Computed values

| compound | symmetry | case | theory | atomic volume [A^3/atom] |
|---|---|---|---|---|
| TlGaSeTe | P3m1 | - | PBE+D3(BJ) | 30.1 |
| Ti2CSi | R-3m | +0.75% (10-10) biaxial strain | RPBE | 13.6 |